Crystal & Theory & Remark & Segregation energy from its most stable site in bulk Mo (negative if bound) [eV] \\
\hline
B diffusion along the Σ5 (001) twist grain boundary in bcc Mo & r2SCAN meta-GGA & this method missed its lab check & -3.45 \\